Compound  System  Theory  Remark  Result
amorphous SiO2 with 4.1 OH per nm²  reaction [C4H10O3P]* + Ru(PhEt)(Et-chd) → [C4H10O3P]Ru(PhEt)* + Et-chd (Ru(PhEt)(Et-chd) = (1-ethyl-1,4-cyclohexadiene)(ethylbenzene)ruthenium) at a full inhibitor layer of butylphosphonic acid (bound by BuPO3H2 + OH* → PC4H10O3* + H2O; 3.4 per nm²), less one molecule per cell,, 1.45 nm² cell  optB88-vdW//r2SCAN+rVV10  not checked against measurements; from a constrained structure, not a true saddle; one patch of a glass that a learned potential made; the constraint may raise the top; the products lie above the transition state; the slab has a lower form  transition-state energy (relative to the separated reactants) 0.94 eV
W(110) (clean surface)  reaction Mo(PhEt)2 → C16H19Mo* + H* (by C-H scission; Mo(PhEt)2 = bis(ethylbenzene)molybdenum) at a full inhibitor layer of pyridine (bound by pyridine → C5H4N* + ½ H2; 4.7 per nm²), less one molecule per cell,, 1.48 nm² cell  optB88-vdW//r2SCAN+rVV10  not checked against measurements; a spectator ligand has slipped on or left its metal; a structure isn't fully relaxed; other bonds change too; the inhibitors move aside, over an unknown barrier  transition-state energy (relative to the separated reactants) 0.08 eV; shift of the transition-state energy by the inhibitor (inhibited less uninhibited surface, each at its best site) 2.96 eV; reaction energy (from the separated reactants to the adsorbed products) -0.74 eV
amorphous Al2O3 with 7.2 OH per nm²  reaction O-H* + MoO2Br2 → O-MoO2Br* + HBr at a full inhibitor layer of aniline (bound by aniline + OH* → C6H6N* + H2O; 4.5 per nm²), less one molecule per cell,, 1.11 nm² cell  rev-vdW-DF2//r2SCAN+rVV10  not checked against measurements; from a constrained structure, not a true saddle; one patch of a glass that a learned potential made; the products lie above the transition state; the slab has a lower form  transition-state energy (relative to the separated reactants) 0.61 eV; shift of the transition-state energy by the inhibitor (inhibited less uninhibited surface, each at its best site) 1.36 eV
amorphous Si3N4 with 4.3 NH2 and 4.3 NH per nm²  reaction [C4H7O2]* + MoO2Cl2 → Cl* + [C4H7O2]MoO2Cl at a full inhibitor layer of butanoic acid (bound by nPrCOOH + NH2* → C4H7O2* + NH3; 4.3 per nm²), less one molecule per cell,, 1.16 nm² cell  r2SCAN+rVV10  not checked against measurements; an unconfirmed saddle; its edge-sharing tetrahedra may be unusually reactive; one patch of a glass that a learned potential made; the slab has a lower form  transition-state energy (relative to the separated reactants) 0.87 eV; activation barrier (from the adsorbed state) 1.73 eV
OH-terminated amorphous HfO2 (6.7 OH nm⁻²)  reaction [I]* + Hf(NMe2)4 → NMe2* + [I]Hf(NMe2)3 (Hf(NMe2)4 = tetrakis(dimethylamido)hafnium) at a full inhibitor layer of iodoethane (bound by EtI → C2H5* + I*; 1.7 per nm²), 1.19 nm² cell  rev-vdW-DF2//r2SCAN+rVV10  not checked against measurements; from a constrained structure, not a true saddle; one patch of a glass that a learned potential made; the constraint may raise the top  transition-state energy (relative to the separated reactants) -0.24 eV
Ru(0001) (clean surface)  reaction Ru(acac)2(CO)2 → C12H13O6Ru* + H* (by C-H scission; Ru(acac)2(CO)2 = bis(acetylacetonato)dicarbonylruthenium), 1.57 nm² cell  RPBE//r2SCAN+rVV10  r2SCAN+rVV10 missed its lab check on barriers  transition-state energy (relative to the separated reactants) 0.77 eV